Simulation summary

| compound | symmetry | case | theory | remark | result | measured |
|---|---|---|---|---|---|---|
| ordered Mg0.2Zn0.8S | R3m | - | DFT-PBE | - | density ρ 3.572 g/cm3; mean NN distance 2.364 Å; a-axis lattice constant 3.883 Å; c-axis lattice parameter 47.64 Å; S-site bond length averaged over the 4 nearest neighbours 2.380 Å | - |
| SnGeSi14 | P-4m2 | - | DFT-PBE | - | m_h* (harmonic average over directions) 0.210 m0 | - |
| Ca2TiSnO6 | Pmm2 | - | PET-OMAD-S (machine-learned potential) | - | volume per atom 13 Å³ per atom | - |
| ZrSi3O8 | R3m | at 2 GPa | HSE06@PBE | - | computed direct band gap 6.122 eV | - |
| Ru3Al2 | P-6m2 | - | DFT (LDA) | doubtful: the average over energy may be far from the value at the Fermi level itself, and can even change the other way | density of states within about 0.2 eV of the Fermi energy 1.208 states/eV per atom | - |
| AlPO4 | Pnma | - | rSCAN | - | m_h* (harmonic average over directions) 1.824 m0 | - |
| rock-salt SnSe | - | - | DFT (LDA) | - | Hill-averaged shear modulus G_H 36.22 GPa; isotropic Young's modulus in the Voigt–Reuss–Hill (VRH) scheme 90.33 GPa; C11 156.1 GPa; C12 11.16 GPa; C44 21.87 GPa; polycrystalline Poisson's ratio ν (Hill average) 0.247 | SnSe (Pnma): Young's modulus = 26.4 GPa (ultrasonic pulse echo); SnSe (α, Pnma): shear modulus = 16 GPa, Poisson's ratio = 0.22 |
| Cr2TiS4 | C2/m | - | hybrid DFT (HSE06) | - | net magnetization 0.9 μB/atom | - |
| FeNiB2 | Pmn21 | -1% biaxial strain in the (001) plane | DFT-PBEsol | - | volume per atom 8 Å³ per atom | - |
| vacancy-ordered double perovskite Cs2PtI6 | - | - | DFT-PBEsol | doubtful | m_h* (harmonic average over directions) 0.758 m0 | - |
| AgAl3 | C2/m | - | WC | - | computed E_g 0.0 eV | - |
| Hg2SeS | P-4m2 | - | DFT-PBE | without LO-TO splitting | highest phonon wavenumber at q = 0 (without LO–TO splitting) 210 cm-1 | - |
| CuZr | Cmcm | - | MS2 | - | density of states within about 0.2 eV of the Fermi energy 0.904 states/eV per atom; avg. Fermi velocity v_F 2.490 10⁵ m/s | - |
| TaW2MoS8 | Pmm2 | - | PET-OMat-S (machine-learned potential) | doubtful: it includes the strain energy of another functional's geometry | E_f -0.9 eV/atom | - |
| Ta2NbN3 | R32 | - | DFT (r2SCAN) | - | lowest optical-branch frequency at the BZ center (negative for an imaginary mode) 219.9 cm-1 | - |
| ordered Si2.5Ge0.5N4 | Pm | -0.8% biaxial strain in the (100) plane | DFT-PBEsol | - | m_h* (harmonic average over directions) 1.082 m0; energy difference ΔE with respect to the unstrained lattice 2.004 meV/atom; ⟨σ_∥⟩ (tension positive) -3.652 GPa | - |
| HfTi7Si7Ge | Pm | +3% biaxial strain in the (001) plane | AM05 | - | density of states within about 0.4 eV of the Fermi energy 0.450 states/eV per atom | - |
| Ta2NbAl9 | Fmmm | - | MACE-MPA-0 (machine-learned potential) | - | volume per atom 15 Å³ per atom | - |
| LiNbO3 | P4/mbm | - | MACE-MPA-0 (machine-learned potential) | - | total energy with respect to the R3c structure 111.6 meV/atom | - |
| cubic Li3Bi | - | - | DFT-PBEsol | - | electron effective mass 0.35 m0 | - |
| L21 MnCo2Ge | - | - | PET-OMat-S (machine-learned potential) | - | lowest optical-branch frequency at the BZ center (negative for an imaginary mode) 213.8 cm-1 | - |
| In2NSb | Pmn2_1 | - | DFT-PBE | - | E_f 0.2 eV/atom | - |
| Zr2Se3S | Cm | +1% biaxial strain in the (100) plane | PBE+D3(BJ) | - | maximum first-shell bond length around zirconium 2.705 Å; lattice strain Δd/d_0 of the (100) planes -0.396 % | - |
| NaCl-type SrSe | - | -2.4% uniaxial strain along [001] | GLLB-SC | - | computed direct band gap 4.683 eV | unstrained SrSe (NaCl type, Fm-3m): smallest direct gap = 4.47 eV (single crystal, 2 K, direct gap at X point) |